According to PBEsol on HSE06 geometries, the vacancy-Zr pair (V$_\text{N}$–Zr$_\text{Al}$) in wurtzite aluminum nitride in P6$_{3}$mc, No. 186 (charge +1, spin 1/2, about Cs symmetry, nucleus: Al with 3 N at 1.86 to 1.90 Å, 3.04 Å from the atom with the most spin, mean of 2 alike) has a quadrupole coupling eQVzz/h of ²⁷Al of 9.79 MHz and a net spin on the atom (in its Voronoi cell) of 0.058 electrons. According to hybrid DFT (HSE06), the Cl-Ca pair (Cl$_\text{O}$–Ca$_\text{Al}$) in sapphire (aluminum oxide) (charge +1, spin 1/2, about C1 symmetry, nucleus: Al with 6 O at 1.80 to 2.04 Å, 2.01 Å from the atom with the most spin) has a quadrupole coupling eQVzz/h of ²⁷Al of 5.54 MHz, a field-gradient asymmetry η of 0.33, a net spin on the atom (in its Voronoi cell) of -0.007 electrons, a net s spin on the atom (in its PAW sphere) of -0.002 electrons, a net p spin on the atom (in its PAW sphere) of -0.003 electrons and a net d spin on the atom (in its PAW sphere) of -0.002 electrons.